At the bond-order (force field) level, Cd2 Se1 Te1 (space group P4̄m2) (-3% (001) biaxial strain) (remark: without LO-TO splitting) shows a top optical phonon of 225 cm⁻¹.
At the SevenNet-l3i5 (machine-learned potential) level, Mn2SnTiO6 (space group R3) shows a lowest optical phonon at the zone centre (negative if imaginary) of 131.4 cm⁻¹.
According to LDA+SOC, MnBi (manganese bismuth) (space group P6₃/mmc) has a net moment of 1.66 μB per atom. Experiment gives it a saturation moment per atom of 1.98 μB (low-temperature phase).
At the DFT (LDA) level, Al1 Ga2 In3 N6 (space group P3m1) (remark: doubtful: it includes the strain energy of another functional's geometry) shows an energy of formation of -0.58 eV per atom.
At the DFT-PBEsol level, Ga5 Ge1 Sn2 (space group P3m1) shows a volume of 24.0 Å³ per atom.
According to DFT (LDA), Ag2 Cu1 Sn1 (space group P2₁/m) (+3% (100) biaxial strain) has a density of states at the Fermi level of 0.266 states/eV per atom, an energy relative to the unstrained cell of 10.49 meV/atom and a mean in-plane stress, positive in tension of 3.299 GPa.
At the AM05 level, Hg3 Pb3 S3 Se2 Te1 (space group P31m) shows a calculated band gap of 0.61 eV.
At the HSE06@PBE level, a free-standing 2D crystal of Br4 Cl1 Ge4 N1 shows a calculated smallest direct gap of 3.173 eV.
At the DFT-PBEsol level, chalcopyrite CuGaTe2 (space group I-42d) shows a mean electron mass of 0.04 electron masses.
According to DFT (r2SCAN), CdPbTe2 (space group P3m1) has a calculated smallest direct gap of 1.705 eV.
According to PET-OMAD-S (machine-learned potential), Cu2GaBSi2 (space group P-6m2) has an energy of formation of 0.62 eV per atom.
At the DFT-PBEsol level, Hf1 O5 W1 (space group Pm) (+1.5% (100) biaxial strain) shows a longest distance from W to its first shell of neighbours of 2.038 Å and a strain normal to the (100) plane of -0.877 %.
According to PET-OMat-S (machine-learned potential), Cr1 Mn1 P2 (space group P3̄m1) has a volume of 12.5 Å³ per atom.
According to hybrid DFT (HSE06), Ga3 In1 Se3 Te1 (space group P3m1) has a calculated smallest direct gap of 0.603 eV.
At the DFT-PBEsol level, Br5 K2 Na3 (space group I4/mmm) shows a calculated smallest direct gap of 3.993 eV.
At the HSE06@PBE level, Hf2 K1 La1 O6 (space group Amm2) shows a calculated smallest direct gap of 5.766 eV.